Calculated properties

Within rev-vdW-DF2, NbMo₃Se₆Te₂ (space group P3m1) (at 2 GPa) is found to have a volume of 21.1 Å³ per atom.
Within DFT-r2SCAN, Al₃Sb₂As (space group Cmcm) (-1.2% uniaxial strain parallel to [001]) is found to have a volume of 21.5 Å³ per atom.